[r2SCAN] orthorhombic GaRu2Sc8 [Imm2]: shear modulus = 28.3 GPa, Young's modulus = 76.3 GPa, Poisson ratio = 0.35, density = 4.62 g/cm³, hydrostatic bulk modulus = 84.0 GPa, universal anisotropy index = 0.96
[r2SCAN+rVV10] C15H22AlNO [P-1]: shear modulus = 4.3 GPa, Young's modulus = 11.4 GPa, Poisson ratio = 0.33, density = 1.22 g/cm³, hydrostatic bulk modulus = 10.4 GPa, universal anisotropy index = 3.9